crystal & space group & functional & remark & E$_{mix}$ (ref. Sc$_2$O$_3$ and La$_2$O$_3$, both C2/m) [meV/atom] \\
\hline
monoclinic LaSc$_5$O$_9$ & Cm, no. 8 & PET-MAD-S 1.6 (machine-learned potential) & doubtful: the cell and its end members may not have kept one structure & 45.76 \\